Simulation summary

Compound & Space group & Functional & Result \\
\hline
ThSnN & P4/nmm & r²SCAN & density 8.69 g/cm³; energy above competing phases -98 meV/atom; cohesive energy 6.03 eV/atom; states at Fermi level 0.24 per eV per atom \\
hexagonal Zn$_{18}$W$_{17}$MoN$_{36}$ & P-6m2, #187 & HSE & computed band gap 0.96 eV \\
Cu2HgSiTe3S & Cm & r²SCAN & density 6.24 g/cm³; energy above competing phases 51 meV/atom; cohesive energy 3.04 eV/atom \\
orthorhombic TbMn$_4$Si$_2$ & Cmmm, #65 & r²SCAN & density 6.61 g/cm³; energy above competing phases 21 meV/atom; states at Fermi level 0.32 per eV per atom \\